SbB$_{7}$N$_{8}$ (Amm2, No. 38)
functional: GFN1-xTB (tight binding)
density of states within about 0.4 eV of the Fermi level: 0.230 states/eV per atom